amorphous InGaZnO4, O atom (bonded to 2 In and 1 Zn; 2.81 Å from the defect) at an O vacancy holding one H (charge -1; as H on metal; the missing O was bonded to 1 In, 1 Ga and 1 Zn; nearest metals Zn at 2.0 Å, In at 2.1 Å, Ga at 2.2 Å, Ga at 2.6 Å and Ga at 2.9 Å); LAK on r²SCAN geometries (remark: such values missed their lab check; a learned potential made the glass; it may ionize in a larger cell; metals trap two of the electrons, and in HSE06 such forms are almost never as stable as charge +1); ¹⁷O QCC (C_Q) 4.98 MHz